{"formula": "BaAgP(11-20)", "sg": "P63/mmc, #194", "case": "11.1 Å slab", "xc": "r2SCAN+SOC", "E_vac − E_VBM [eV]": 3.43}
{"formula": "Ca4Al6O13", "sg": "I-43m", "case": "Ni substituting for Al, 1 in 12", "xc": "r2SCAN meta-GGA", "total spin moment ms of the cell [μB]": 3, "maximum local spin moment [μB]": 1.973}
{"formula": "perovskite YGaO3(100)", "sg": "Pnma, #62", "case": "11.1 Å slab", "xc": "r2SCAN meta-GGA", "γ_surf [J/m²]": 1.43}
{"formula": "IrAsTe(001)", "sg": "P213, #198", "case": "15.4 Å slab", "xc": "mBEEF", "remark": "doubtful: it includes the strain energy of another functional's geometry", "γ_surf [J/m²]": 1.11}